Task: estimate the result of a mean-field microkinetic model on optB88-vdW//rev-vdW-DF2 (worse than guessing on published processes) for the Cu(P(CH3)3)(acac) + CH3CH2OH thermal ALD process for Cu on Cu(111) (doses: 10 Pa for 2 s then 100 Pa for 10 s, with 5 s purges, acac: acetylacetonate) (remark: this model missed its lab check; the model has no sink for the precursor's carbon, so any that stays limits growth; unlimited, CVD-like growth from an endless supply of gas).
Answer: net Cu gain per ALD cycle at a substrate temperature of 100 °C 58000 atoms/nm²